Task: estimate the ωB97M-V//ωB97X-D3(BJ) result for the gas-phase silylation MoO2I2 + SiH2Cl2 → MoO2(SiHCl2)I + HI (remark: not checked against measurements).
Answer: enthalpy of activation at 298 K (singlet pathway, from separated reactants) 159.1 kJ/mol

Task: estimate the DD-PBE0 on HSE06 geometries result for the Ga–N complex (GaAs–NAs) in zinc-blende gallium arsenide (charge -1, spin 1/2, about C1 symmetry, nucleus: Ga with 1 N at 2.07 Å, 1 Ga at 2.43 Å and 2 As at 2.56 to 2.59 Å, 2.43 Å from the atom with the most spin).
Answer: atomic spin population (Voronoi partitioning) 0.031 electrons

Task: estimate the HSE06 result for the As–Cl complex (AsSi–ClC) in 4H-silicon carbide (C_h plus Si_h, net spin 0 μB at charge +2, 1 μB at charge +1, metastable at charge +2) (remark: depends on the cell's size; such values missed their lab check).
Answer: luminescence band width at 0 K for capture of a hole by the defect with charge +1 0.47 eV

Q: What does PBEsol on HSE06 geometries give for the N–Na complex (NO–NaMg) in rock-salt magnesium oxide (charge +1, spin 1/2, about Cs symmetry, nucleus: Mg with 6 O at 2.04 to 2.26 Å, 3.01 Å from the atom with the most spin, mean of 2 alike) (remark: this charge is never the stable one)?
A: The ²⁵Mg NQCC is 5.15 MHz and the atomic spin population (Voronoi partitioning) is 0.006 electrons.

Q: What does transition-state theory on RPBE//r2SCAN+rVV10 give for the reaction Ta-N-H* + AlMe3 → Ta-N-AlMe2* + CH4 (next cycle's ligand exchange; following N-H* + TaCl5 → N-TaCl4* + HCl and then N-TaCl4* + NH3 → N-TaCl3(NH2)* + HCl and then N-TaCl3(NH2)* + NH3 → N-TaCl2(NH2)2* + HCl and then N-TaCl2(NH2)2* + NH3 → N-TaCl(NH2)3* + HCl and then N-TaCl(NH2)3* + NH3 → N-Ta(NH2)4* + HCl; the grafted Ta is bonded to one NH of the surface) on β-Si3N4(0001) terminated with 6.0 NH2 and 6.0 NH groups per nm² (simulation box cross-sectional area: 1.50 nm2) (remark: r2SCAN+rVV10 missed its lab check on barriers; this method's largest rise lies between other states)?
A: The log10 of the rate constant of crossing the barrier from an intermediate in s⁻¹, 100 °C is 1.6, the log10 of the rate constant of crossing the barrier from an intermediate in s⁻¹, 200 °C is 4.0, the log10 of the rate constant of crossing the barrier from an intermediate in s⁻¹, 300 °C is 5.6 and the log10 of the rate constant of crossing the barrier from an intermediate in s⁻¹, 400 °C is 6.8.

Task: estimate the HSE06 result for the Si–Li complex (Si_Hf–Li_i) in monoclinic hafnium oxide (#14) (energetically preferred configuration in each charge state) (remark: not checked against measurements).
Answer: relaxation volume for q = +1, EF at the VBM -4.4 Å^3, relaxation volume ΔV_rel of the +1 charge state, Fermi energy at the conduction band edge -4.3 Å^3, strain derivative of the defect formation energy, dE_f/dε, for biaxial tension in the (001) plane, q = +1, EF at the VBM 249 meV/% and dE_f/dε (uniaxial stress ∥ [100], tensile ε > 0, q = +1, EF = E_VBM) 94 meV/%

Q: What does LAK on r2SCAN geometries give for an O atom (bonded to 2 Ga and 1 Zn at 1.83 to 1.95 Å) (the higher in coupling of 2 such) in amorphous Ga-Zn-O with Ga:Zn = 5:1 (sample 8, generated by quenching, no defect introduced) (remark: such values missed their lab check; a learned potential made the glass)?
A: The ¹⁷O quadrupole coupling C_Q (eQV_zz/h) is 5.01 MHz.

Task: estimate the B3LYP-D4/C-PCM result for transition state 4 for H3PO4-mediated Hf-O bond scission in Hf(OH)3-OHf(OH)3, a cluster model of HfO2, in aqueous solution (1 further explicit water, etchant at 1 mol/L, a path on which the metal first binds the new group; at this point: Hf-O breaks).
Answer: distance between the central Hf and the leaving O 3.153 Å and magnitude of the imaginary frequency ν‡ 90 cm^-1

Q: What does RPBE//rev-vdW-DF2 give for SiH2I2* → SiH2I* + I* on the Si-terminated C54 TiSi2(111) surface with 5.9 I/nm² preadsorbed (slab area 1.36 × 10⁻¹⁴ cm² per cell) (remark: the layer has a lower arrangement that the search missed; the surface itself rearranges; the clean surface was searched harder than the layer; it binds differently on the clean surface)?
A: The change in transition-state energy from the clean surface, with both energies relative to the gas is 2.03 eV.

Task: estimate the rev-vdW-DF2//r2SCAN+rVV10 result for Si(111), with one OH on each top Si atom, after replacing 0.9 OH per nm² by F (1.15 nm² cell) (remark: r2SCAN+rVV10 missed its lab check on level shifts).
Answer: vacuum level offset between the modified and unmodified surfaces (modified minus unmodified), referenced to the bulk-like region of the slab 0.20 eV

Task: estimate the PBEsol on r2SCAN geometries result for vanadium incorporated on the Si sublattice in titanium monosilicide (#62).
Answer: magnetic moment on the V atom 0 Bohr magnetons

Q: What does detailed balance with unit sticking on r2SCAN+rVV10//rev-vdW-DF2 give for adsorbed CH3I on the Al-terminated ZrAl3(110) slab in the D0₂₃ structure (remark: the same calculation in rev-vdW-DF2 missed its lab check on binding energies)?
A: The log10(kd/s⁻¹) for desorption at 200 °C is 9.9, the log10(kd/s⁻¹) for desorption at 300 °C is 10.7 and the log10(kd/s⁻¹) for desorption at 400 °C is 11.2.

Q: What does rev-vdW-DF2 give for Al(CH3)3_ad → Al(CH3)2_ad + CH3_ad on Ta-precovered Al3Ta(110) (Al-term., 17.9 Ta_ad/nm²) (slab area 1.4 × 10⁻¹⁴ cm² per cell) (remark: this method missed its lab check on clean surfaces' barriers; an adsorbed state may be short-lived; it may split as it lands; no saddle, as the path falls straight to the products)?
A: The forward barrier on the proposed reaction coordinate, measured from the adsorbed reactant is 0.22 eV.

Task: estimate the harmonic transition-state theory on RPBE//rev-vdW-DF2 result for the reaction Ru(cymene)(chd)* → Ru(cyclo[C(CH(CH2)(CH3))CHCHC(CH3)CHCH])(chd)* + H* on Ru(10-15) precovered with 5.9 O per nm² (1.69 nm² cell, chd: 1,3-cyclohexadiene, cymene: p-cymene) (remark: the layer rearranges into a higher form than its reference, and a lower one may exist; the search may have missed a lower arrangement of the layer; may be too fast, as any rise to the separated fragments isn't counted).
Answer: decadic logarithm of the reactive sticking coefficient at 300 °C in the absence of blocking by the layer -20.9

Q: What does PBEsol give for tungsten (#223) (A15 phase, pure shear stress on the (011) plane in the [100] direction)?
A: The shear component of the Cauchy stress at an imposed shear strain of 1.4% is 1.44 GPa, the shear component of the Cauchy stress at an imposed shear strain of 3.5% is 3.62 GPa, the shear component of the Cauchy stress at an imposed shear strain of 7% is 7.24 GPa, the shear component of the Cauchy stress at an imposed shear strain of 10.5% is 10.7 GPa, the shear component of the Cauchy stress at an imposed shear strain of 14% is 14.1 GPa and the shear component of the Cauchy stress at an imposed shear strain of 17.5% is 17.0 GPa.

Task: estimate the rev-vdW-DF2 result for an ordered monolayer of the thiol C10H5F17S (R-SH → RS* + ½ H2, R = 1H,1H,2H,2H-perfluorodecyl) on (111) face of bare palladium (molecular coverage 3.05 nm⁻², 1 per periodic cell) (remark: this kind of calculation missed its lab check; r2SCAN+rVV10's magnetism here may be an artefact; such tilts were far too large).
Answer: θ_tilt of the chains (vs surface normal) 46 °

Q: What does RPBE on rescaled r2SCAN geometries give for interstitial O in HfB2 (P6/mmm) (under 1 bar each of H2O and H2, if no compound forms) (remark: not checked against measurements)?
A: The common logarithm of the equilibrium O-to-host atom ratio in solid solution at 100 °C is -63.3, the common logarithm of the equilibrium O-to-host atom ratio in solid solution at 400 °C is -36.2 and the common logarithm of the equilibrium O-to-host atom ratio in solid solution at 800 °C is -23.5.

Q: What does LC-ωPBE-D3(BJ)/SMD//B3LYP-D4 with no outer waters and a literature proton hydration energy give for the acid dissociation [Y(C2H5O7P2)(H2O)6] ⇌ [Y(C2H4O7P2)(H2O)4]⁻ + H⁺ + 2 H2O in water (ligand, in any protonation state: 1-hydroxyethane-1,1-diphosphonate) (remark: the same calculation in ωB97M-V/SMD missed its lab check; the method's mean absolute error on like measurements is 4.1 log units)?
A: The acidity constant pK_a at 25 °C is 6.8.

Task: estimate the optB86b-vdW on r2SCAN geometries result for Pd impurity in dinickel silicide (#62) (chemical potentials bounded by the elemental phases or spontaneous vacancy formation, competing compounds not considered) (remark: the same calculation in r2SCAN missed its lab check).
Answer: Q (V_Ni mechanism, equilibrium, Ni-rich, from the most stable site) 2.40 eV and Q (V_Ni mechanism, equilibrium, Si-rich, from the most stable site) 1.58 eV

Q: What does DD-PBE0 on HSE06 geometries give for the Al–C complex (AlZr–CO) in monoclinic zirconia (#14) (charge 0, spin 1/2, on the O site with 3 Zr at a mean 2.09 Å, about C1 symmetry, nucleus: C with 1 O at 1.45 Å, 1 Al at 1.95 Å and 2 Zr at 2.22 to 2.78 Å, part of the defect and with the most spin) (remark: this charge is never the stable one)?
A: The ¹³C Fermi contact term a is 80.3 MHz, the axial component b of the carbon-13 hyperfine tensor (A∥ = a + 2b) is 65.2 MHz and the atomic spin population (Voronoi partitioning) is 0.719 electrons.

Task: estimate the harmonic transition-state theory on RPBE//rev-vdW-DF2 result for Ir(COD)(Cp)(ads) → Ir(cyclo[CCH2CH2CHCHCH2CH2CH])(Cp)(ads) + H(ads) on Ir(111) (cod: 1,5-cyclooctadiene) (remark: an adsorbate's ring lies on the surface, and has nearly left its metal).
Answer: log10 of the site-normalized backward rate constant in s⁻¹ at unit coverages, 300 °C -11.2

Task: estimate the r2SCAN+rVV10 result for a gold adatom on rhodium (111) (remark: this method missed its lab check on metal adatoms; the slab's magnetism may be an artefact).
Answer: adsorption energy relative to the free atom (negative = bound) -3.466 eV

Task: estimate the PBEsol on HSE06 geometries result for the S–vacancy complex (SN–VAl) in wurtzite aluminum nitride (#186) (charge +1, spin 3/2, about Cs symmetry, nucleus: S with 3 Al at 2.26 to 2.30 Å, part of the defect, 2.93 Å from the atom with the most spin) (remark: the ground state is unsure).
Answer: quadrupole coupling constant (QCC) eQV_zz/h for sulfur-33 -6.18 MHz and atomic spin population (Voronoi partitioning) 0.219 electrons

Task: estimate the r2SCAN+rVV10 result for the reaction Ti-O + H2 → Ti-H + H-O of one molecule with one Ti-O bond in amorphous SrTiO3 (at one 1.8 Å bond picked as typical, with the attacked Ti bonded to 4 O, and the leaving O to 1 Ti and 4 Sr at angles of 83°, 86°, 106° and 120° to the bond) (remark: not checked against measurements; a learned potential made the glass; the search is unsure in glasses with a metal).
Answer: insertion energy of the intact molecule from the gas phase to a site beside the bond in the empty glass -0.15 eV